Simulation summary

Q: What does r²SCAN give for the 197Au Mössbauer spectrum of Ca6PtAu (space group Amm2)?
A: The quadrupolar splitting for Au is 1.11 mm/s, the principal EFG component V_zz at the Au site is 10.5 ×10²¹ V/m² and the Au quadrupolar asymmetry parameter η_Q is 0.01.

Task: estimate the r2SCAN+rVV10 result for the 197Au Mössbauer spectrum of BaLaAuTeS₂ (space group #63).
Answer: quadrupolar splitting for Au 0.92 mm/s, principal EFG component V_zz at the Au site 8.22 ×10²¹ V/m² and Au quadrupolar asymmetry parameter η_Q 0.57

Task: estimate the r²SCAN result for the 193Ir Mössbauer spectrum of AgPdIrO₄ (space group #74).
Answer: quadrupolar splitting for Ir 4.54 mm/s, principal EFG component V_zz at the Ir site 26.7 ×10²¹ V/m² and Ir quadrupolar asymmetry parameter η_Q 0.80

Task: estimate the r²SCAN result for the 193Ir Mössbauer spectrum of HfTiCo₂Ir₂Ga₂ (space group #115).
Answer: quadrupolar splitting for Ir 0.13 mm/s, principal EFG component V_zz at the Ir site 0.82 ×10²¹ V/m² and Ir quadrupolar asymmetry parameter η_Q 0.40

Task: estimate the r²SCAN result for the 197Au Mössbauer spectrum of Ni₂AuSe₄ (space group #2).
Answer: quadrupolar splitting for Au 3.01 mm/s, principal EFG component V_zz at the Au site 28.0 ×10²¹ V/m² and Au quadrupolar asymmetry parameter η_Q 0.32

Q: What does r2SCAN+rVV10 give for the 197Au Mössbauer spectrum of Ca₂AuSb (space group #123)?
A: The quadrupolar splitting for Au is -1.32 mm/s, the principal EFG component V_zz at the Au site is -12.4 ×10²¹ V/m² and the Au quadrupolar asymmetry parameter η_Q is 0.00.

Q: What does r²SCAN give for the 197Au Mössbauer spectrum of LaAgAu (space group #71)?
A: The quadrupolar splitting for Au is 3.32 mm/s, the principal EFG component V_zz at the Au site is 31.3 ×10²¹ V/m² and the Au quadrupolar asymmetry parameter η_Q is 0.09.

Task: estimate the r2SCAN+rVV10 result for the 197Au Mössbauer spectrum of Ca₆AuBi₅ (space group #65).
Answer: quadrupolar splitting for Au 0.46 mm/s, principal EFG component V_zz at the Au site 3.92 ×10²¹ V/m² and Au quadrupolar asymmetry parameter η_Q 0.84

Task: estimate the r²SCAN result for the 197Au Mössbauer spectrum of Ti₁₀AuSb₅ (space group #97).
Answer: quadrupolar splitting for Au 1.43 mm/s, principal EFG component V_zz at the Au site 13.5 ×10²¹ V/m² and Au quadrupolar asymmetry parameter η_Q 0.00

Task: estimate the r²SCAN result for the 193Ir Mössbauer spectrum of Ag₃IrF₇ (space group #8).
Answer: quadrupolar splitting for Ir -5.93 mm/s, principal EFG component V_zz at the Ir site -38.3 ×10²¹ V/m² and Ir quadrupolar asymmetry parameter η_Q 0.16

Q: What does r²SCAN give for the 193Ir Mössbauer spectrum of LaIrPt (space group #187)?
A: The quadrupolar splitting for Ir is 1.36 mm/s, the principal EFG component V_zz at the Ir site is 8.85 ×10²¹ V/m² and the Ir quadrupolar asymmetry parameter η_Q is 0.00.

Task: estimate the r2SCAN+rVV10 result for the 197Au Mössbauer spectrum of AuBrF6 (space group P21).
Answer: quadrupolar splitting for Au -2.90 mm/s, principal EFG component V_zz at the Au site -27.3 ×10²¹ V/m² and Au quadrupolar asymmetry parameter η_Q 0.06

Q: What does r²SCAN give for the 197Au Mössbauer spectrum of FePdAgAu (space group P4mm)?
A: The quadrupolar splitting for Au is 0.48 mm/s, the principal EFG component V_zz at the Au site is 4.50 ×10²¹ V/m² and the Au quadrupolar asymmetry parameter η_Q is 0.00.

Task: estimate the r²SCAN result for the 197Au Mössbauer spectrum of Au₄Al (space group #87).
Answer: quadrupolar splitting for Au 0.34 mm/s, principal EFG component V_zz at the Au site 2.80 ×10²¹ V/m² and Au quadrupolar asymmetry parameter η_Q 0.93

Q: What does r²SCAN give for the 193Ir Mössbauer spectrum of iridium trioxide (space group #182)?
A: The quadrupolar splitting for Ir is 1.56 mm/s, the principal EFG component V_zz at the Ir site is 10.1 ×10²¹ V/m² and the Ir quadrupolar asymmetry parameter η_Q is 0.00.

Q: What does r²SCAN give for the 193Ir Mössbauer spectrum of Zr2Co2Ir (space group Immm)?
A: The quadrupolar splitting for Ir is 3.58 mm/s, the principal EFG component V_zz at the Ir site is 22.0 ×10²¹ V/m² and the Ir quadrupolar asymmetry parameter η_Q is 0.60.